Calculated properties

ZnO(0001) (wurtzite, hydroxylated, bridging OH 5.6/nm²), reaction O-H* + Ru(EtCp)2 → O-Ru(EtCp)* + EtCpH (Ru(EtCp)2 = bis(ethylcyclopentadienyl)ruthenium) at a full inhibitor layer of aniline (bound by aniline + OH* → C6H6N* + H2O; 4.9 per nm²), less one molecule per cell,, 1.44 nm² slab cell, gas phase at 10 Pa by transition-state theory on r²SCAN+rVV10 (remark: not checked against measurements; from a constrained structure, not a true saddle; the final products' energy is unknown; the polar slab has an unscreened field; with estimated vibrations) => log10 of the net turnover frequency in s⁻¹ at 150 °C, neglecting competing reactions -61.3, log10 of the net turnover frequency in s⁻¹ at 250 °C, neglecting competing reactions -49.9, log10 of the net turnover frequency in s⁻¹ at 350 °C, neglecting competing reactions -42.1
amorphous HfO₂ surface with an OH density of 6.7 nm⁻², HfCl4 adsorbed on a full inhibitor layer of benzoic acid (bound by PhCOOH + OH* → C7H5O2* + H2O; 5.0 per nm²), slab cell with a surface area of 1.19 nm² by transition-state theory on ωB97M-V//r²SCAN+rVV10 (remark: not checked against measurements; one patch of a glass that a learned potential made; with estimated vibrations) => lg(k_des/s⁻¹), molecular desorption, T = 150 °C 11.9, lg(k_des/s⁻¹), molecular desorption, T = 250 °C 12.8
clean Mo(110) surface, (tert-butylimido)tris(dimethylamido)tantalum adsorbed on a full inhibitor layer of (dimethylamino)trimethylsilane (bound by SiMe3(NMe2) → SiC5H14N* + ½ H2; 2.0 per nm²), 1.54 nm² slab cell, gas phase at 10 Pa by transition-state theory on optB88-vdW//r²SCAN+rVV10 (remark: not checked against measurements; with estimated vibrations) => log10 θeq of the intact molecule at 250 °C, neglecting reactions -7.8
clean Cu(111) surface, tris(acetylacetonato)ruthenium adsorbed, slab cell with a surface area of 1.48 nm² by transition-state theory on optB88-vdW//r²SCAN+rVV10 (remark: not checked against measurements; a lower, reacted state exists) => lg(k_des/s⁻¹), molecular desorption, T = 150 °C 12.1